Simulation summary

| crystal | space group | system | method | surface energy γ [J/m^2] |
|---|---|---|---|---|
| CuAlSnS4 | P4122 | (001) surface | r2SCAN+rVV10 | 0.7 |
| Ti4N3 | C2/m | (101)-oriented surface | r²SCAN | 1.8 |
| Cu5Au6 | Immm | (123)-oriented surface | r²SCAN | 1.1 |
| orthorhombic SrZrO3 | Pnma | (121)-oriented surface | r2SCAN+rVV10 | 1.5 |
| beta-ZrSi | Cmcm | (101) surface | GGA-PBEsol | 1.8 |
| Hf2Ti3Si4 | P2_1/c | (102)-oriented surface | r²SCAN | 2.2 |
| Y2Zr3Ge4 | P21/c | (100) surface | r2SCAN+rVV10 | 1.6 |
| Ti2GaO | P6_3/mmc | (10-12)-oriented surface | GGA-PBEsol | 1.7 |
| Sr7MgMn4Fe4O24 | R3m | (10-11)-oriented surface | r²SCAN | 1.1 |
| ordered In1.5Al0.5O3 | R-3 | (12-32)-oriented surface | r²SCAN | 1.5 |
| Ba8Sr7Bi8ZnIn8O48 | P1 | (10-1)-oriented surface | r²SCAN | 1.0 |
| Sc5MgAu6 | Immm | (013)-oriented surface | r2SCAN+rVV10 | 1.5 |